Calculated properties

At the r2SCAN meta-GGA level, spinel Zr2CuS4 shows an ω_p of 3.2 eV, an RMS Fermi speed of 0.45 ×10⁶ m/s, an electron–phonon coupling-weighted log-average phonon energy ħω_log of 18 meV, a root-mean-square phonon energy ħω_2 weighted by electron–phonon coupling of 23 meV, an electron-phonon coupling constant λ times mean square phonon energy of 260 meV² and a phonon energy at which the cumulative electron-phonon coupling λ(ω) reaches half its total of 18 meV.